| Compound | Space group | Method | Remark | Result |
|---|---|---|---|---|
| BiH2Sr2 | I4/mmm | HSE06 | without LO-TO splitting | top optical phonon 927 cm⁻¹ |
| Ca3Cl2IIn3S3 | Cm | r²SCAN+rVV10 | - | mean distance from Cl to its 3 nearest neighbours 2.740 Å; mean distance from I to its 3 nearest neighbours 3.115 Å |